DFT (r2SCAN) gives Ca5Zn4 (C2/m) a plasma energy ħω_p of 3.85 eV, an RMS Fermi velocity of 4.53 ×10⁵ m/s, a product of resistivity and mean free path of 16.3 ×10⁻¹⁶ Ω m², a minimum plasma frequency of 2.36 eV, a highest plasma frequency ω_p in any direction of 4.51 eV and a best-axis ρλ of 12.4 ×10⁻¹⁶ Ω m².

DFT (r2SCAN) gives HfZr2AuN (P4/mmm) a plasma energy ħω_p of 3.84 eV, an RMS Fermi velocity of 4.30 ×10⁵ m/s, a product of resistivity and mean free path of 14.7 ×10⁻¹⁶ Ω m², a minimum plasma frequency of 3.67 eV, a highest plasma frequency ω_p in any direction of 3.93 eV and a best-axis ρλ of 14.2 ×10⁻¹⁶ Ω m².

DFT (r2SCAN) predicts that spinel Rh2CuS4 (Fd-3m) has a plasma energy ħω_p of 1.88 eV, an RMS Fermi velocity of 1.74 ×10⁵ m/s and a product of resistivity and mean free path of 25.9 ×10⁻¹⁶ Ω m².

DFT (r2SCAN) gives Mg4La3Sr (Pmmm) a plasma energy ħω_p of 2.38 eV, an RMS Fermi velocity of 2.80 ×10⁵ m/s, a product of resistivity and mean free path of 26.2 ×10⁻¹⁶ Ω m², a minimum plasma frequency of 2.17 eV, a highest plasma frequency ω_p in any direction of 2.49 eV and a best-axis ρλ of 23.9 ×10⁻¹⁶ Ω m².